Calculated properties

When substitutional Ta on the Y site (Ta_Y) (next to 2 Cu, 3 S and 1 Se) in Y4CuSeS2 (space group P2/m, no. 10) (1-in-16 replacement) is calculated with hybrid DFT (HSE06), the density of states within about 0.4 eV of the Fermi level is 0.412 states/eV per atom.
We ran vdW-DF-cx on substitutional Cl on the O site (Cl_O) (next to 1 Nb) in ZrNbO4F (space group P2221, no. 17) (1-in-16 replacement) (remark: doubtful: it includes the strain energy of another functional's geometry) and found that its substitution energy is 2.41 eV.
We ran hybrid DFT (HSE06) on BeAcGeH (space group P3m1) and found that its calculated widest gap near the Fermi level is 0.999 eV and its calculated gap between filled and empty levels is 0.999 eV.
When TaCo (space group P21/m, no. 11) is calculated with r²SCAN+rVV10, the calculated band gap is 0.00 eV.
We ran HISS on the (100) facet of CsBi2F7 (space group Cmmm, no. 65) (10.9 Å thick film) and found that its calculated band gap is 5.39 eV.
We ran LDA+SOC on the (10-11) facet of Co3Ge2 (space group R-3m, no. 166) (4.2 Å thick film) and found that its net magnetic moment is 0.56 μB/atom.
When Ba2FeBiO6 (space group Fm-3m) is calculated with DFT (r2SCAN) (remark: not the ground state), the volume is 14.2 Å³/atom.
We ran DFT (r2SCAN) on the (100) facet of Pt3Cu4 (space group I4/mmm, no. 139) (4.1 Å thick film) and found that its surface energy is 1.99 J/m2.
We ran vdW-DF3-opt2 on substitutional Na on the Zn site (Na_Zn) in kesterite copper zinc germanium sulfide (1-in-4 replacement) (remark: doubtful: it includes the strain energy of another functional's geometry) and found that its substitution energy is 0.30 eV.
When Cm3CdO4 (space group Pm-3m, no. 221) is calculated with HSEsol (remark: not the ground state; doubtful), the density of states within about 0.4 eV of the Fermi level is 0.289 states/eV per atom and the spin polarisation near the Fermi level is -10.58 %.
We ran DFT-PBEsol on the (100) surface of RaCrS2 (space group P4/nmm) (9.2 Å film) and found that its density of states within about 0.2 eV of the Fermi level is 0.348 states/eV per atom, its spin polarisation near the Fermi level is 97.48 % and its largest spin moment on one atom is 3.405 μB.
When a neutral Sr vacancy defect (Vac_Sr) (site 2 of 2) in Sr8Sb5Te (space group I-4, no. 82) (relative to the pure elements, supercell of 28 atoms) is calculated with SevenNet-l3i5 (machine-learned potential), the formation energy is 2.53 eV.